DFT results

amorphous In-Ga-Zn oxide (In:Ga:Zn = 2:1:1), O atom (bonded to 2 In and 1 Ga; 3.96 Å from the defect) at interstitial H (charge -1; as H on metal; nearest metals In at 1.9 Å, In at 1.9 Å, In at 2.9 Å, Zn at 3.3 Å and Ga at 3.4 Å)
functional: r²SCAN
remark: such values missed their lab check; a learned potential made the glass; usually not the lowest form at this charge
C_Q(¹⁷O): 4.77 MHz
EFG asymmetry parameter η: 0.84

gas-phase silylation Ir(acac)(CO)2 + SiH4 → Ir(SiH3)(CO)2 + Hacac, Hacac: acetylacetone (enol), acac: acetylacetonate
functional: PW6B95-D3(BJ)//ωB97X-D3(BJ)
remark: not checked against measurements
singlet TS enthalpy at 298 K with respect to the isolated reactants (step 1 of 2): 62.6 kJ/mol

Si(100)-(2×1) surface with every surface dimer terminated by one H per atom, etch step H2O2(g) → H2O (near the surface, with no covalent bond to it) + O (on its neighbour Si and the site's own Si), with the surface's Si-Si (the named bond) parted (the first reaction of H2O2 near the Si-Si back bond of (*Si)2SiF2; once the site has reacted with 1 HF), simulation cell with a 1.18 nm² cross-section parallel to the surface
functional: HSE06-D3(BJ)//r2SCAN+rVV10
remark: not checked against measurements
adsorption energy before reaction (negative if bound): -0.27 eV
ΔE from the separated reactants to the product: -5.44 eV

h-ZrRuP (P-62m), r2SCAN structure
functional: HSE
ballistic conductance per unit area across the (0001) plane: 0.542 ×10¹⁵ S/m²
ballistic conductance per unit area across the (101̄0) plane: 0.296 ×10¹⁵ S/m²
ballistic conductance per unit area across the (112̄0) plane: 0.293 ×10¹⁵ S/m²
ballistic conductance per unit area across the (101̄1) plane: 0.492 ×10¹⁵ S/m²

cubic ScNi₂Ga (Fm3̄m, #225), at the r2SCAN equilibrium geometry
functional: HSE
average Fermi velocity: 6.81 ×10⁵ m/s

beta-gallium sesquioxide, (Oᵢ + Al_Ga) complex, charge -1, spin 1/2, on the Ga site with 6 O at a mean 2.00 Å, about C1 symmetry, nucleus: O with 1 Al at 1.81 Å and 2 Ga at 1.88 to 1.93 Å, 2.12 Å from the atom with the most spin
functional: r2SCAN on HSE06 geometries
remark: this charge is never the stable one; in a test radical the isotropic part was over 25% off the all-electron value
¹⁷O A_iso: -62.9 MHz
¹⁷O anisotropic hfi parameter (A∥ − a)/2: -33.2 MHz

O⁻ + SO₂⁺ ion-pair channel of gas-phase SO₃ under electron impact
functional: PBE0-D3(BJ)//ωB97X-D3(BJ)
remark: not checked against measurements
thermochemical onset at 0 K: 14.41 eV

SiN(CH3)2 adsorbed on Si-terminated ZrSi2(021) (axes c < a < b)
functional: rev-vdW-DF2
Bader charge on the adsorbate (net): -0.09 e
work function shift on adsorption at 1 adsorbate per 0.92 nm²: -0.84 eV
ω_max of the adsorbate (harmonic): 2999 cm⁻¹